DFT results

Q: What does r2SCAN meta-GGA give for orthorhombic BaInGaO₄ [No. 74] (remark: doubtful)?
A: The hole conductivity effective mass (directional harmonic mean) is 2.594 mₑ.

Q: What does r2SCAN meta-GGA give for orthorhombic Cu₂ZnGeS₄ [No. 40]?
A: The hole conductivity effective mass (directional harmonic mean) is 0.411 mₑ and the total energy with respect to the I4̄2m-ordered phase is 3.766 meV/atom.

Task: estimate the rVV10 result for triclinic C₄H₅NO₄S [No. 2].
Answer: hole conductivity effective mass (directional harmonic mean) 4.340 mₑ

Q: What does WC give for BaTiS4 [C2/c] (+2% biaxial strain in the (100) plane, other dimensions held) (remark: doubtful)?
A: The hole conductivity effective mass (directional harmonic mean) is 1.181 mₑ.

Task: estimate the TASK result for hexagonal MgCdZnSe₃ [No. 186] (at 6 GPa).
Answer: hole conductivity effective mass (directional harmonic mean) 0.585 mₑ

Q: What does DFT-LDA give for Ca2B2SiO7 [P-421m] (+1% uniaxial strain along [100]) (remark: doubtful)?
A: The hole conductivity effective mass (directional harmonic mean) is 6.223 mₑ.

Q: What does r2SCAN+D3(BJ) give for C6NH6Br3 [P21/m] (-3% biaxial strain in the (001) plane, other dimensions held) (remark: doubtful)?
A: The hole conductivity effective mass (directional harmonic mean) is 2.462 mₑ.

Q: What does DFT (PBEsol) give for ilmenite-type MgGeO₃ (+1% uniaxial strain along [0001])?
A: The hole conductivity effective mass (directional harmonic mean) is 1.797 mₑ, the strain-induced change in total energy is 0.688 meV/atom and the uniaxial stress σ (positive in tension) is 2.611 GPa.

Q: What does GFN1-xTB (tight binding) give for hexagonal WSSe [No. 187] (+1% biaxial strain in the (0001) plane) (remark: doubtful: it relaxed to a cell whose proportions differ from the given one's by over 8%)?
A: The hole conductivity effective mass (directional harmonic mean) is 1.145 mₑ, the strain-induced change in total energy is 2.405 meV/atom and the mean biaxial stress (tension positive) is 2.124 GPa.

Task: estimate the DFT (PBEsol) result for orthorhombic KAlSTe [No. 24] (remark: doubtful).
Answer: hole conductivity effective mass (directional harmonic mean) 0.674 mₑ

Q: What does AK13 give for akimotoite (MgSiO₃) (-3% uniaxial strain along [1-100]) (remark: doubtful)?
A: The hole conductivity effective mass (directional harmonic mean) is 1.862 mₑ.

Task: estimate the r2SCAN meta-GGA result for tetragonal SnCl₂F [No. 139] (at 6 GPa) (remark: doubtful).
Answer: hole conductivity effective mass (directional harmonic mean) 0.405 mₑ